Simulation summary

Q: What does r²SCAN give for Mn3Fe3Si2 [R3m]?
A: The minimum site-exchange energy of two unlike atoms is 0.00 eV.

Task: estimate the r²SCAN result for Mn5Co6Al [P-3m1] (elements: metals).
Answer: minimum site-exchange energy of two unlike atoms -0.38 eV

Q: What does r²SCAN give for VMnCoGa [F-43m] (elements: metals)?
A: The minimum site-exchange energy of two unlike atoms is -0.91 eV.

Task: estimate the r²SCAN result for Mn2Fe3Al4 [P-3m1].
Answer: minimum site-exchange energy of two unlike atoms 0.11 eV

Task: estimate the GGA-PBEsol result for B35 CoSn (elements: metals).
Answer: minimum site-exchange energy of two unlike atoms 4.19 eV

Task: estimate the r²SCAN result for LaMg4Cu2 [P4_2/mnm].
Answer: minimum site-exchange energy of two unlike atoms 0.62 eV

Task: estimate the r²SCAN result for Rh7Zn [Fm-3m].
Answer: minimum site-exchange energy of two unlike atoms 0.42 eV

Task: estimate the r²SCAN result for PdSnSe [P2_13].
Answer: minimum site-exchange energy of two unlike atoms 2.56 eV

Task: estimate the r²SCAN result for Ag2CuSbTe4 [I-4] (elements: metals).
Answer: minimum site-exchange energy of two unlike atoms 0.09 eV

Task: estimate the r²SCAN result for CoRu5Al6 [Cmmm].
Answer: minimum site-exchange energy of two unlike atoms 0.02 eV

Q: What does r²SCAN give for LaRh6GaGe3 [P-6m2] (elements: metals)?
A: The minimum site-exchange energy of two unlike atoms is -0.10 eV.

Q: What does r²SCAN give for L12 ScGa3 [Pm-3m]?
A: The minimum site-exchange energy of two unlike atoms is 2.73 eV.

Q: What does r²SCAN give for beta-FeB (remark: another defect is cheaper)?
A: The minimum site-exchange energy of two unlike atoms is 3.93 eV.

Task: estimate the r²SCAN result for Ni2PtGa [P4/mmm].
Answer: minimum site-exchange energy of two unlike atoms 0.34 eV

Task: estimate the r²SCAN result for Cu3AsTe4 [I-42m].
Answer: minimum site-exchange energy of two unlike atoms 0.97 eV

Q: What does r²SCAN give for FeGaAl [Pmmm]?
A: The minimum site-exchange energy of two unlike atoms is -0.10 eV.